Formula  Symmetry  System  Functional  Remark  E_surf [J m-2]
Zr3TiN4  I4/mmm  (100) surface, 9.0 Å film  optB88-vdW  doubtful: it includes the strain energy of another functional's geometry  1.72
Ir1 Pt3  #129  (1 0 0) face, 6.9 Å slab  PET-OMat-S (machine-learned potential)  -  2.06